DFT results

Q: What does DFT (r2SCAN) give for GeSiC$_{2}$ (100) (#40) (7.9 Å film)?
A: The mean nearest-neighbour distance is 1.685 Å, the film thickness measured between the outermost atomic centers is 7.553 Å and the shortest interatomic distance is 1.286 Å.

Task: estimate the HSE06@PBE result for a sheet of ZnSnSSe (#160) (3 layers).
Answer: calculated E$_{g}$ 1.62 eV

Q: What does vdW-DF2 give for the (100) surface of VCr7 (I4/mmm) (8.0 Å film)?
A: The electron work function is 5.04 eV.

Task: estimate the DFT (r2SCAN) result for Re substituting for Mn in TiMnAl2 (P4/mmm) (1 in 8) (remark: doubtful).
Answer: substitution energy 0.21 eV

Q: What does DFT (r2SCAN) give for InHgTlBrCl$_{5}$ (#1)?
A: The ΔH$_{f}$ is -1.10 eV per atom.

Q: What does PBEsol+SOC give for GdBiO3 (Cm)?
A: The highest spin moment of any atom is 6.735 Bohr magnetons and the max. abs. orbital moment on a single atom is 0.017 Bohr magnetons.

Q: What does BEEF-vdW give for the (100) surface of U2Ir2Sn (P4/mbm) (11.4 Å film)?
A: The electron work function is 3.45 eV.

Task: estimate the rVV10 result for a neutral vacancy on the platinum sublattice (V$_{\mathrm{Pt}}$) (6-fold site) in BiPt$_{2}$Se$_{3}$ (#166) (48-atom cell).
Answer: density of electronic states g(E) within roughly 0.4 eV on either side of the Fermi level 0.409 states/eV per atom

Task: estimate the rev-vdW-DF2 result for silicon substituting for selenium (Si$_{\mathrm{Se}}$) in stannite copper cadmium tin selenide (#121) (1 in 16) (remark: doubtful: it includes the strain energy of another functional's geometry).
Answer: substitution energy 2.09 eV

Q: What does hybrid DFT (HSE06) give for iron substituting for zinc (Fe$_{\mathrm{Zn}}$) in wurtz-stannite CZSiS (1 in 4)?
A: The calculated widest DOS gap near the Fermi level E$_{F}$ is 2.448 eV, the calculated E$_{LUMO}$ − E$_{HOMO}$ is 2.448 eV, the net μ$_{spin}$ per cell is 4 Bohr magnetons and the highest spin moment of any atom is 3.525 Bohr magnetons.
Measurements on undoped Cu2ZnSiS4 (orthorhombic, wurtzite-derived, Pmn21) find a band gap of 3.04 eV.

Task: estimate the optB86b-vdW result for Pb$_{8}$Se$_{3}$S$_{3}$ (#12).
Answer: density of electronic states g(E) within roughly 0.4 eV on either side of the Fermi level 0.355 states/eV per atom

Q: What does hybrid DFT (HSE06) give for ZrCu$_{2}$F$_{8}$ (#97)?
A: The lattice parameter along the a axis is 5.494 Å, the c lattice constant is 9.796 Å, the ρ is 4.160 g/cm^3, the mean nearest-neighbour distance is 1.914 Å and the shortest interatomic distance is 1.895 Å.